{"compound": "BaGaGeH", "space_group": "P3m1, no. 156", "system": "(11-20)-oriented surface, 8.6 Å thick film", "method": "DFT-LDA", "remark": "doubtful: it includes the strain energy of another functional's geometry", "surface formation energy [J/m²]": 0.93}
{"compound": "In3Ga2P5", "space_group": "Imm2, no. 44", "system": "(010)-oriented surface, 10.1 Å thick film", "method": "WC", "electron affinity [eV]": 3.97}
{"compound": "In4S2Se3Te", "space_group": "Pm, no. 6", "system": "sheet, 1 monolayer", "method": "HSE06+D3", "theoretical bandgap [eV]": 0.89}
{"compound": "Mn3Ge", "space_group": "P63/mmc", "method": "HISS", "magnetic moment per atom [μB/atom]": 2.64, "lab value": "Mn3Ge (D0_22, I4/mmm): saturation moment per atom 0.23 μB (298 K, composition Mn3.4Ge)"}
{"compound": "MgAgBi", "space_group": "P4/nmm", "system": "Se substituting for Bi, 1 in 8", "method": "MS0", "remark": "doubtful: it includes the strain energy of another functional's geometry", "substitution energy [eV]": -0.36}
{"compound": "Ti5VC2N4", "space_group": "Cm, no. 8", "system": "W_Ti defect (site 4 of 5), 1-in-15 replacement", "method": "DFT (PBEsol)", "density of states N(E) averaged over approximately EF ± 0.4 eV [states/eV per atom]": 0.405}
{"compound": "HfPtSe2Te2", "space_group": "Cm, no. 8", "system": "sheet, 1 monolayer", "method": "r²SCAN+D3(BJ)-ATM", "theoretical minimum direct band gap [eV]": 0.802}
{"compound": "BaNiZnGe2", "space_group": "F222, no. 22", "method": "SevenNet-0 (machine-learned potential)", "atomic volume [A^3/atom]": 20.6}
{"compound": "Pt5B2", "space_group": "P-1, no. 2", "system": "V_B× defect, supercell of 28 atoms", "method": "r2SCAN meta-GGA", "density of states N(E) averaged over approximately EF ± 0.4 eV [states/eV per atom]": 0.378}
{"compound": "V4In2CN", "space_group": "P-3m1", "system": "P substituting for N, 1 in 4", "method": "r2SCAN meta-GGA", "density of states N(E) averaged over approximately EF ± 0.4 eV [states/eV per atom]": 0.735}
{"compound": "In4GeS3", "space_group": "I4/mmm, no. 139", "system": "(100)-oriented surface, 13.9 Å thick film", "method": "BEEF-vdW", "remark": "doubtful: it includes the strain energy of another functional's geometry", "surface formation energy [J/m²]": 0.30}
{"compound": "InGa2AlS6", "space_group": "C2/c, no. 15", "system": "(001)-oriented surface, 9.3 Å thick film", "method": "HSE06 hybrid DFT", "ionization energy [eV]": 7.19}